Simulation summary

triclinic C20H12N2O2 (space group P-1, #2) was studied in r²SCAN+rVV10, where its energy separation ΔE to the next valence band equals 0.56 eV.
AgInSnSe4 (space group I-4) was studied in r²SCAN+rVV10, where its energy separation ΔE to the next valence band equals 0.00 eV.
Within r²SCAN+rVV10, rhombohedral NaTlI2 (sodium thallium iodide) (space group R-3m, #166) is found to have an energy separation ΔE to the next valence band of 0.87 eV.
Within r2SCAN, K3Hg2SbO6 (space group C2/m) is found to have an energy separation ΔE to the next valence band of 0.42 eV.
Within r²SCAN+rVV10, C16H14Cl2N2 (space group P-1) is found to have an energy separation ΔE to the next valence band of 0.00 eV.
CaHfO3 (space group P4mm) was studied in r2SCAN, where its energy separation ΔE to the next valence band equals 0.00 eV.
monoclinic Rh2Ti2SbAs (space group Pm, #6) was studied in r2SCAN, where its energy separation ΔE to the next valence band equals 0.00 eV.
rhombohedral Ce4ZrO10 (cerium zirconium oxide) (space group R-3m, #166) was studied in r2SCAN, where its energy separation ΔE to the next valence band equals 0.12 eV.
Within r²SCAN+rVV10, C16H16N2O2 (space group P-1) is found to have an energy separation ΔE to the next valence band of 0.02 eV.
monoclinic Cu2HfS3 (copper hafnium sulfide) (space group P2_1/m, #11) was studied in r2SCAN, where its energy separation ΔE to the next valence band equals 0.10 eV.
Within r2SCAN, monoclinic BiGaRh2S6 (bismuth gallium rhodium sulfide) (space group P2_1/m, #11) is found to have an energy separation ΔE to the next valence band of 0.13 eV.
tetragonal Ra2AuInO4 (radium gold indium oxide) (space group P4/mmm, #123) was studied in r2SCAN, where its energy separation ΔE to the next valence band equals 0.00 eV.
Within r2SCAN, CuPt-ordered AlGaAs2 is found to have an energy separation ΔE to the next valence band of 0.00 eV.
Within r²SCAN+rVV10, triclinic C16H18N4O4 (space group P-1, #2) is found to have an energy separation ΔE to the next valence band of 0.17 eV.
Within r2SCAN, monoclinic SrPtS2O8 (space group C2/m, #12) is found to have an energy separation ΔE to the next valence band of 0.26 eV.
Within r²SCAN+rVV10, rhombohedral Cs2K2CdSb2 (cesium potassium cadmium antimonide) (space group R-3m, #166) is found to have an energy separation ΔE to the next valence band of 0.18 eV.
Within r²SCAN+rVV10, inverse perovskite Ba3SiO is found to have an energy separation ΔE to the next valence band of 0.00 eV.
tetragonal InNaGeTe4 (space group I-4, #82) was studied in r²SCAN+rVV10, where its energy separation ΔE to the next valence band equals 0.03 eV.
rhombohedral Rb2Na2BaBi2 intermetallic (space group R-3m, #166) was studied in r²SCAN+rVV10, where its energy separation ΔE to the next valence band equals 0.00 eV.
Within r²SCAN+rVV10, Ca2SnSe4 (space group Pbam) is found to have an energy separation ΔE to the next valence band of 0.00 eV.
orthorhombic BeK2Po2 (space group Ibam, #72) was studied in r²SCAN+rVV10, where its energy separation ΔE to the next valence band equals 0.00 eV.
Cs3Cd2GeCl9 (space group P-3m1) was studied in r²SCAN+rVV10, where its energy separation ΔE to the next valence band equals 1.59 eV.
cubic Cs2KSmCl6 (cesium potassium samarium chloride) (space group Fm-3m, #225) was studied in r²SCAN+rVV10, where its energy separation ΔE to the next valence band equals 0.00 eV.
Within r2SCAN, monoclinic ScGaO3 (scandium gallium oxide) (space group C2/c, #15) is found to have an energy separation ΔE to the next valence band of 0.33 eV.
orthorhombic TaK3Se2S2 (space group Fmm2, #42) was studied in r²SCAN+rVV10, where its energy separation ΔE to the next valence band equals 0.04 eV.
Within r2SCAN, RbHgRhF6 (space group P312) is found to have an energy separation ΔE to the next valence band of 0.00 eV.
C14H22N2NiO4S4 (space group P-1) was studied in r²SCAN+rVV10, where its energy separation ΔE to the next valence band equals 0.09 eV.
monoclinic Li3AlH6 (lithium aluminum hydride) (space group P2_1/c, #14) was studied in r2SCAN, where its energy separation ΔE to the next valence band equals 0.47 eV.
Within r2SCAN, Na3AgZr2Se6 (space group C2/m) is found to have an energy separation ΔE to the next valence band of 0.34 eV.
cubic CsK2Bi intermetallic (space group Fm-3m, #225) was studied in r²SCAN+rVV10, where its energy separation ΔE to the next valence band equals 0.00 eV.
YCu3Te3 (space group Pnnm) was studied in r2SCAN, where its energy separation ΔE to the next valence band equals 0.00 eV.
rhombohedral AlCdSbTe (space group R3m, #160) was studied in r²SCAN+rVV10, where its energy separation ΔE to the next valence band equals 0.00 eV.